DFT results

Crystal; Symmetry; Case; Theory; Remark; Electron effective mass [mₑ]
cubic PbTiO3; Pm-3m; -; revTPSS; doubtful; 0.66
yttrium niobium oxide (YNbO4); P21; -; DFT (PBE); -; 1.51
Ti2Si3C5; P3m1; +0.8% uniaxial strain along [1-100]; DFT (PBE); doubtful; 0.80
yttrium scandium aluminum nitride (Y3Sc2AlN6); Cm; under biaxial strain of +1.6% in the (100) plane, other dimensions fixed; DFT (PBEsol); doubtful: the gap is so narrow that the bands may be inverted; 0.20